Q: What does ωB97M-V//ωB97X-D3(BJ) give for gaseous Bi(vinyl)2 (name: divinylbismuth)?
A: The contribution of bismuth 6p atomic orbitals to the molecular orbital holding the excess electron in the relaxed anion is 83 %, the contribution of carbon 2p atomic orbitals to the molecular orbital holding the excess electron in the relaxed anion is 16 % and the RMS orbital radius of the additional electron in the relaxed negative ion is 2.3 Å.

Q: What does RPBE give for Cl at the coincidence interface of Cu(111) with N-terminated WC-type TaN(0001) (one solute atom per 0.66 nm², matched at 4:3 surface cells, rotated by 30°, TaN strained by -0.6% and -0.6%) (remark: not checked against measurements; an idealized interface, with no sites tried inside the TaN)?
A: The impurity segregation energy from substitutional solution in bulk copper, energetically most favourable site (negative if bound) is -0.42 eV.

Task: estimate the ωB97X-D3(BJ) result for the transition state of the gas-phase reaction SiCl(CH3)3 + Si(OH)(NH2)3 → Si(CH3)3(OSi(NH2)3) + HCl (singlet path; second reactant: a molecular model of a silanol on nitride; surface modeled: silicon nitride).
Answer: breaking Si–Cl bond length 2.38 Å, Si-Cl Mayer bond order (breaking bond) 0.69, breaking H–O bond length 0.98 Å, H-O Mayer bond order (breaking bond) 0.86, length of the forming Si–O bond 2.03 Å and Mayer bond order of the incipient Si···O bond 0.53

Task: estimate the DD-PBE0 result for interstitial O in amorphous In-Ga-Zn oxide (In:Ga:Zn = 5:1:6) (at a site where it rests at charge 0 as a peroxide ion, with O bonded to Ga at 1.88 Å, Zn at 1.98 Å, and O bonded to Zn at 1.98 Å, Zn at 2.01 Å, Fermi level at the conduction band minimum, against ½O2) (remark: a learned potential made the glass; not checked against measurements, and a related check on crystals missed; one site in one model).
Answer: E_f (q = 0) 0.61 eV

Q: What does r²SCAN+rVV10 give for a periodic stack of TiO2 and HfO2 (001) layers sharing one rutile lattice (1 and 3 cation planes in turn, stress-free, space group Cmmm, the ideal rutile cell's axes a ≤ b) (remark: not checked against measurements)?
A: The unit cell parameter a is 4.762 Å, the unit-cell edge length b is 4.762 Å, the unit-cell dimension c is 3.154 Å, the cell volume per formula unit is 35.76 Å^3 and the maximum lattice angle deviation from 90° is 0.1 °.

Task: estimate the B3LYP-D4/C-PCM result for the second transition state in the aqueous cleavage of the Ge-Ge bond of GeH(SiH3)2-GeH3 (a cluster model of SiGe) by water (3 further explicit waters, in pure water, direct path with no adduct; at this point: H transfer).
Answer: Ge-Ge bond distance (bond to the leaving group) 4.120 Å and absolute value of the imaginary frequency 834 cm-1

Task: estimate the r²SCAN+rVV10 result for the reaction Si-O + H2 → Si-H + H-O of one molecule with one Si-O bond in hybrid organosilica glass (SiCOH) with CH2 substituted for one in four bridging oxygens (simulation cell Si32C16O48H32) (at one 1.63 Å bond picked for a low transition state, with the attacked Si bonded to 3 O and 1 C, and the leaving O to 2 Si at an angle of 138° to the bond, before the molecule comes) (remark: the glass is a bond-switching model).
Answer: atoms-in-molecules (AIM) charge on the Si undergoing attack 3.14 e and Bader effective charge of the departing O atom -1.64 e

Task: estimate the r²SCAN on HSE06 geometries result for Fe on Hf's site in HfZrO4 (space group Pc) (polar orthorhombic phase, Hf and Zr in alternate (001) planes, charge 0, spin 3, about C1 symmetry) (remark: a lower, rearranged state exists).
Answer: total spin population on the Fe atoms 4.19 electrons, total spin population on the Hf atoms 0.00 electrons, total spin population on the O atoms 1.80 electrons and total spin population on the Zr atoms 0.01 electrons

Task: estimate the RPBE result for F at the coincidence boundary between Mo (110) and Ru (0001) (area per solute 1.05 nm², surface cell ratio 15:16, relative rotation 24.7°, residual Ru strain 3% / 0.9%) (remark: not checked against measurements; an idealized interface, with no sites tried inside the Ru).
Answer: impurity segregation energy from substitutional solution in bulk molybdenum, energetically most favourable site (negative if bound) -1.35 eV

Task: estimate the r²SCAN result for an O atom (bonded to 1 In and 2 Ga; 3.63 Å from the defect) at interstitial H (charge -1; as H on metal; nearest metals In at 1.8 Å, Ga at 2.3 Å, Ga at 2.9 Å, In at 3.0 Å and Ga at 3.2 Å) in amorphous In-Ga oxide (In:Ga = 1:1) (remark: such values missed their lab check; a learned potential made the glass; usually not the lowest form at this charge).
Answer: oxygen-17 quadrupolar coupling C_Q 6.87 MHz and electric-field-gradient (EFG) asymmetry η 0.38

Task: estimate the r²SCAN on HSE06 geometries result for a H interstitial defect adjacent to a H interstitial defect in low quartz (SiO2) (charge -1, spin 1/2, about C2 symmetry, nucleus: O with 2 Si at 1.58 to 1.69 Å, 2.61 Å from the atom with the most spin, mean of 2 alike) (remark: this charge is never the stable one).
Answer: ¹⁷O quadrupole coupling constant -5.14 MHz and Voronoi atomic spin population ρ 0.022 electrons

Q: What does scalar-relativistic MP2 give for a neutral K atom interacting with a neutral Mo atom in vacuum (lowest-energy state found, classical scattering from the repulsive branch, as a function of c.m. collision energy) (remark: not checked against measurements; less sure, as one determinant describes the pair poorly)?
A: The diffusion cross-section Q⁽¹⁾ at E = 100 eV is 4.06 Å², the diffusion cross-section Q⁽¹⁾ at E = 300 eV is 2.46 Å², the diffusion cross-section Q⁽¹⁾ at E = 1000 eV is 1.29 Å² and the diffusion cross-section Q⁽¹⁾ at E = 3000 eV is 0.623 Å².

Task: estimate the r²SCAN result for an O atom (bonded to 1 In, 1 Ga and 1 Zn; 2.57 Å from the defect) at interstitial H (charge -1; as a hydroxyl; nearest metals Zn at 2.5 Å, Ga at 2.5 Å, In at 2.6 Å, In at 2.7 Å and Zn at 3.0 Å) in low-density amorphous structure of InGaZnO4 at 5.24 grams per cubic centimetre (remark: not checked against measurements; a learned potential made the glass; metals trap two of the electrons, and in HSE06 such forms are almost never as stable as charge +1; includes a lasting rearrangement of the glass; without the cell's charged background, about 0.2 eV higher per unit of positive charge; with the core hole its sign may differ).
Answer: O 1s binding energy shift in the initial-state approximation, relative to the O mean in the pristine film 0.10 eV and initial-state oxygen 1s core-electron binding energy minus that of the same atom without the defect 0.61 eV

Q: What does a collision-limit estimate on CCSD(T)//PBE0-D3(BJ) with Lindemann falloff give for the gas-phase reaction Zn(C2H5)(acac) → Zn(acac) + C2H5 (acac: acetylacetonate) (remark: not checked against measurements)?
A: The upper-limit log10 k (k in s⁻¹) at 300 °C with 100 Pa of N2 as bath gas is -7.4.

Q: What does harmonic transition-state theory on RPBE//rev-vdW-DF2 give for the surface reaction Ti(N(CH3)2)2Cl2(ads) + AlI3(ads) → Ti(N(CH3)2)2Cl(ads) + AlClI3(ads) on aluminum-terminated Al3Ti(110) (remark: the program warned about an electronic state; only an estimate, as no saddle converged; further bonds break past the saddle)?
A: The lg(kf/s⁻¹) at 200 °C, site-normalised, unit coverages is -2.3, the lg(kf/s⁻¹) at 300 °C, site-normalised, unit coverages is 0.5 and the lg(kf/s⁻¹) at 400 °C, site-normalised, unit coverages is 2.5.

Task: estimate the transition-state theory on r²SCAN+rVV10 result for the reaction [C6H6N]* + MoCl5 → Cl* + [C6H6N]MoCl4 at a full inhibitor layer of aniline (bound by aniline + OH* → C6H6N* + H2O; 2.7 per nm²), less one molecule per cell, on amorphous MoO3, OH coverage 4.1 nm⁻² (native MoOx model) (1.46 nm² periodic slab, gas held at 10 Pa) (remark: not checked against measurements; a structure isn't fully relaxed; an inhibitor lifts off the surface, over an unknown barrier; from a constrained structure, not a true saddle; its electronic state is in doubt; one patch of a glass that a learned potential made; with estimated vibrations).
Answer: log10 of the net rate per site in s⁻¹ at 250 °C, ignoring competing reactions 2.2, log10 of the net rate per site in s⁻¹ at 400 °C, ignoring competing reactions 4.0 and log10 of the net rate per site in s⁻¹ at 550 °C, ignoring competing reactions 3.7

Q: What does r²SCAN+rVV10 give for B substituting for Si at the coincidence interface of Si-terminated CoSi2(111) with two sheets of graphene (substituting for Si 4.6 Å from the interface plane, one solute atom per 1.10 nm², matched at 3:7 surface cells, rotated by 10.9°, graphene strained by 0.1% and 0.1%) (remark: not checked against measurements; an idealized interface, with no sites tried inside the graphene)?
A: The impurity segregation energy with respect to a substitutional lattice site in bulk CoSi2 (negative if bound) is -0.65 eV.

Q: What does PBE0-D3(BJ)/SMD//B3LYP-D4 give for the aqueous cleavage of the Si-O bond of Si(OH)2-O in the ring Si(OH)2O(SiH2O)2 (a cluster model of strained SiO2) by HF with H3O⁺ (extra explicit H2O: 3, etchant: 1 mol/L, preassociated, mechanism: associative) (remark: this method missed its lab check)?
A: The ΔG‡ at 25 °C (maximum rise in G from the reactants or any prior minimum) is 65.1 kJ/mol and the log10(k_Eyring/s⁻¹) per bond at 25 °C with 1 mol/L pre-associated etchant is 1.4.

Q: What does PBEsol ΔSCF on r²SCAN+rVV10 geometries give for a C atom (in C5HF6O2, which has no bond to the surface; bonded to H and 2 C) of reacted hexafluoroacetylacetone (enol) (split into C5HF6O2 (with no bond to the surface) and H (on N)) on AlN(0001), with NH2 on three in four of the top Al atoms and NH3 on the rest (coverage 1.00 per nm²) (remark: its lab check passed, but had no case like this; the slab has an unscreened polarization field; the slab's own field lowers the top's lines by roughly 0.55 eV against the substrate's; other products may be lower)?
A: The C 1s core-level binding energy (CLBE, from the surface's pre-adsorption vacuum level, aligned to one measured peak) is 288.20 eV.

Q: What does RPBE give for the Mo–vacancy pair in hcp Ti (at the global minimum of its migration energy profile) (remark: a rival form or path lies close; the same calculation in PBEsol missed its lab check)?
A: The lowest principal value of the force dipole tensor (positive when it dilates the crystal) is -10.3 eV, the middle principal value of the elastic dipole tensor Pij (positive = expands the crystal) is -7.8 eV and the largest principal value of the elastic dipole tensor (positive for lattice expansion) is 0.1 eV.

Task: estimate the r²SCAN+rVV10 on rescaled rev-vdW-DF2 geometries result for substitutional As at a lattice site 4.6 Å below the stepped Ir(211) surface (remark: the same calculation in rev-vdW-DF2 missed its lab check on pure metals).
Answer: substitutional incorporation energy (As source: gaseous AsH3 minus 3/2 H2, Ir sink: crystalline Ir) 1.01 eV

Q: What does HSE06-D3(BJ)//r²SCAN+rVV10 with a CCSD(T) cluster correction give for the etch step (*N)2(*NH)SiF + HF(g) → (*N)2SiF2···*NH2 (HF adding across the Si-N back bond (to *NH); biaxially strained by +4%) on β-Si3N4(0001) with 6.0 NH2 and 6.0 NH per nm² (1.62 nm² cell) (remark: not checked against measurements)?
A: The adsorption energy E_ads before reaction (negative = exothermic) is -0.66 eV and the energy of reaction (infinitely separated reactants to product) is 0.23 eV.

Task: estimate the r²SCAN result for the (32-51) twin interface in TaN (WC type) (remark: not checked against measurements).
Answer: grain boundary energy per unit area 2.971 J m-2 and ΔV/A 0.42 Å

Q: What does ωB97M-V/SMD//B3LYP-D4 with 12 explicit outer waters plus a DLPNO-CCSD(T) correction found without them give for the aqueous equilibrium [Ru(NH3)(H2O)5]²⁺ ⇌ [Ru(NH3)(OH)(H2O)4]⁺ + H⁺ (remark: the same calculation in ωB97M-V/SMD missed its lab check; the method's mean absolute error on like measurements is 1.9 log units)?
A: The acid dissociation exponent at 25 °C is 8.8.

Task: estimate the r²SCAN+rVV10 result for thiophene adsorbed on bare Rh(111) (associative (non-dissociative) adsorption at 1.01 nm⁻²) (remark: at best metastable, as a reacted form is lower in r2SCAN+rVV10).
Answer: shortest interfacial S-Rh bond, adsorbate S to substrate Rh 2.26 Å, shortest interfacial C-Rh bond, adsorbate C to substrate Rh 2.08 Å, largest change in d(S–C) from the free to the adsorbed molecule 0.091 Å and largest change in d(C–C) from the free to the adsorbed molecule 0.060 Å

Q: What does r²SCAN give for an O atom (bonded to 2 In, 1 Ga and 1 Zn; 2.55 Å from the defect) at an O vacancy holding two H (charge +2; as one H on metal and a hydroxyl; the missing O was bonded to 2 Ga and 1 Zn; nearest metals Ga at 1.8 Å, Ga at 1.9 Å, Zn at 2.1 Å, Ga at 2.5 Å and Ga at 3.7 Å) in amorphous In-Ga-Zn oxide (In:Ga:Zn = 2:1:1) (remark: such values missed their lab check; a learned potential made the glass)?
A: The oxygen-17 quadrupolar coupling C_Q is 4.13 MHz and the electric-field-gradient (EFG) asymmetry η is 0.59.

Task: estimate the r²SCAN+rVV10//rev-vdW-DF2 result for CH2NH/Cu(111) (remark: the same calculation in rev-vdW-DF2 missed its lab check).
Answer: surface binding energy of the adsorbate, Eb (negative if bound) -0.92 eV and formation energy E_f with respect to gaseous CH4, NH3 and H2 1.76 eV

Q: What does ωB97M-V/SMD//B3LYP-D4 with no outer waters give for the aqueous half-reaction [TiO(OH)3]⁻ + H2O + H⁺ + e⁻ ⇌ [Ti(OH)4(H2O)]⁻ (remark: this method missed its lab check; the method's mean absolute error on like measurements is 0.49 V)?
A: The standard electrode potential vs SHE is -0.77 V.

Task: estimate the r²SCAN result for a Zn atom (bonded to 4 O; 3.44 Å from the defect) at an O vacancy holding one H (charge +1; as H on metal; the missing O was bonded to 3 Ga and 1 Zn; nearest metals Ga at 1.8 Å, Ga at 2.2 Å, Ga at 2.3 Å, Zn at 2.3 Å and Ga at 2.9 Å) in a-InGaZnO (In:Ga:Zn = 1:3:2) (remark: not checked against measurements; a learned potential made the glass; without the cell's charged background, about 0.2 eV higher per unit of positive charge; with the core hole its sign may differ).
Answer: Zn 1s binding energy shift in the initial-state approximation, relative to the Zn mean in the pristine film 0.46 eV and initial-state zinc 1s core-electron binding energy minus that of the same atom without the defect 0.08 eV

Q: What does r²SCAN+rVV10 give for wurtzite GaN with Zn on 8.33% of the cation sites and Ta on 4.17% of the cation sites (stress-free, one quasi-random Ga42Zn4Ta2N48 cell, single domain) (remark: this method missed its lab check)?
A: The piezoelectric strain constant d33 is 3.2 pm/V, the piezoelectric strain constant d31 is -1.6 pm/V, the piezoelectric strain constant d15 is -3.2 pm/V and the d33,f (clamped film, along c) is 2.32 pm/V.

Task: estimate the rev-vdW-DF2 result for the reaction RuH2(PF3)4* → RuH2(PF3)3* + PF3* on Ru(0001) precovered with 5.7 CO per nm² (1.59 nm² cell) (remark: further bonds break past the saddle).
Answer: transition-state Ru–P bond length for the bond being broken 3.15 Å, magnitude of the imaginary frequency at the transition state in the rigid-slab approximation 53 cm-1, net charge on the adsorbate at the saddle point (Bader partitioning) -0.41 e and E_ZPE(TS) − E_ZPE(IS) -0.03 eV

Task: estimate the r²SCAN result for an O atom (bonded to 1 Ga and 3 Zn at 1.90 to 2.09 Å) in amorphous In-Ga-Zn oxide (In:Ga:Zn = 1:3:6) (defect-free, quenched sample 4) (remark: such values missed their lab check; a learned potential made the glass).
Answer: oxygen-17 quadrupolar coupling C_Q -1.97 MHz and electric-field-gradient (EFG) asymmetry η 0.74